First-principles data

4H-silicon carbide (space group P6_3mc, hexagonal), O–F complex (O_i–F_i), 4H polytype, charge +1, Cs symmetry, local vibrational mode: the only one, mainly a stretch of C-O
functional: RPBE at r2SCAN's lattice
harmonic wavenumber: 1145 1/cm

oxygen vacancy (V_O) close to the interface between amorphous HfO2 and amorphous In2O3, 1.3 Å into the amorphous In2O3 from interface 1, total charge +1, reaction: H in the O vacancy → the vacancy + H on a nearby anion
functional: r2SCAN + harmonic transition-state theory
remark: one path at one site in one model; only H's modes are counted; no tunnelling; not checked against measurements
forward kinetic isotope effect, k_H/k_D, at 125 °C: 1.9
forward kinetic isotope effect, k_H/k_D, at 400 °C: 1.6